cubic antiperovskite PdCu$_{3}$N, Pt$_{\mathrm{Pd}}$, substitution level 1/8 / r2SCAN+SOC / density of states within about 0.4 eV of the Fermi energy 0.129 states/eV per atom
Co1 Ni2 Sn4 (R$\bar{3}$m, #166) / r2SCAN meta-GGA / density of states within about 0.4 eV of the Fermi energy 0.528 states/eV per atom
Co5 Ni1 S8 (F$\bar{4}$3m, #216), Au$_{\mathrm{Ni}}$, substitution level 1/4 / HSE06 hybrid DFT (remark: doubtful: the cells may be in different spin or electronic states, so their differences needn't come from the stated change) / density of states within about 0.4 eV of the Fermi energy 0.339 states/eV per atom
Fe5 Ge3 (C2/c, #15), Co$_{\mathrm{Fe}}$ (site 1 of 3), substitution level 1/20 / r2SCAN meta-GGA / density of states within about 0.4 eV of the Fermi energy 0.539 states/eV per atom / spin polarization ratio near the Fermi energy -38.90 % / total spin magnetic moment of the cell 48.04 μ_B / largest local spin magnetic moment μ$_{spin}$ 2.756 μ_B
Au2 Pd2 V1 (I4/mmm, #139), neutral vanadium-on-gold antisite defect, 25-atom simulation cell / r2SCAN meta-GGA / density of states within about 0.4 eV of the Fermi energy 0.677 states/eV per atom / spin polarization ratio near the Fermi energy 25.62 % / total spin magnetic moment of the cell 12.66 μ_B / largest local spin magnetic moment μ$_{spin}$ 2.368 μ_B
TbNi2Si2 (I4/mmm) / HSE06 hybrid DFT (remark: doubtful: the cells may be in different spin or electronic states, so their differences needn't come from the stated change) / density of states within about 0.4 eV of the Fermi energy 0.824 states/eV per atom / spin polarization ratio near the Fermi energy -52.92 % / largest local spin magnetic moment μ$_{spin}$ 6.239 μ_B
Ir1 Ni3 Se8, neutral V$_{\mathrm{Ni}}$ in a sheet, 36-atom simulation cell / DFT (PBEsol) / density of states within about 0.4 eV of the Fermi energy 0.452 states/eV per atom
Y3SnTe2 (C2/m), Zr substituting for Y (site 2 of 2), 1 in 15 / r2SCAN meta-GGA / density of states within about 0.4 eV of the Fermi energy 0.370 states/eV per atom
Pt1 S1 Se3 Sn1 (P3m1, #156), neutral V$_{\mathrm{Pt}}$, 24-atom simulation cell / rev-vdW-DF2 / density of states within about 0.4 eV of the Fermi energy 0.274 states/eV per atom
Nb2 Pd9 Zn1 (P4/mmm, #123), neutral V$_{\mathrm{Nb}}$, 24-atom simulation cell / HSE06 hybrid DFT / density of states within about 0.4 eV of the Fermi energy 0.456 states/eV per atom
Cu1 Ga1 O6 Sn2 (R3, #146), neutral Ga$_{\mathrm{Cu}}$, 40-atom simulation cell / HSE06 hybrid DFT (remark: doubtful: the average over energy may be far from the value at the Fermi level itself, and can even change the other way) / density of states within about 0.4 eV of the Fermi energy 0.002 states/eV per atom
Rh1 Si1 Ta1 (Pnma, #62), Nb$_{\mathrm{Ta}}$, substitution level 1/8 / rev-vdW-DF2 (remark: doubtful: the average over energy may be far from the value at the Fermi level itself, and can even change the other way) / density of states within about 0.4 eV of the Fermi energy 0.348 states/eV per atom
Sc7Cl12 (R-3), In substituting for Sc (6-fold site), 1 in 14 / BLYP / density of states within about 0.4 eV of the Fermi energy 0.718 states/eV per atom
Ga1 Mg8 (I4/mmm, #139), Si$_{\mathrm{Ga}}$, substitution level 1/8 / r2SCAN meta-GGA / density of states within about 0.4 eV of the Fermi energy 0.356 states/eV per atom
In2 Ni3 Pd1 Zr2 (P$\bar{4}$m2, #115), Y$_{\mathrm{Zr}}$, substitution level 1/8 / DFT (PBEsol) / density of states within about 0.4 eV of the Fermi energy 0.690 states/eV per atom
Hf3 In3 Ti2 (P6$_{3}$/mcm, #193), Mg$_{\mathrm{In}}$, x_Mg = 16.7% / r2SCAN+SOC / density of states within about 0.4 eV of the Fermi energy 1.094 states/eV per atom